DFT results

formula & system & method & remark & substrate work function before coating [eV] \\
\hline
adsorbate-free Ir(111) surface & ordered monolayer of the alcohol C10H5F17O (R-OH → RO* + ½ H2, R = 1H,1H,2H,2H-perfluorodecyl), 2.62 molecules per nm², 1 per cell & r²SCAN+rVV10 on rev-vdW-DF2 geometries & not checked against measurements & 5.65 \\
adsorbate-free Al(111) surface & ordered monolayer of the alcohol C10H5F17O (R-OH → RO* + ½ H2, R = 1H,1H,2H,2H-perfluorodecyl), 2.9 molecules per nm², 1 per cell & rev-vdW-DF2 & not checked against measurements & 4.24 \\